Simulation summary

Task: estimate the PBEsol result for Ni₈PSb₂ (C2/m) (remark: doubtful: it relaxed to a cell whose proportions differ from the given one's by over 8%).
Answer: enthalpy of formation -0.27 eV per atom